Calculations on Mo$_{3}$Al$_{5}$ in #65 with DFT (PBEsol) yield a volume of 14.9 Å³ per atom.

With rVV10, we obtain for PdS6F2 in C2/m a mean electron mass of 1.08 electron masses.

Calculations on Zr$_{5}$NbAu$_{2}$ in #115 with DFT (r2SCAN) yield a lowest optical phonon at the zone centre (negative if imaginary) of 88.23 cm⁻¹.

Calculations on rhombohedral Ba$_{2}$BiSbO$_{6}$ with LDA (VWN) yield a calculated band gap of 1.91 eV.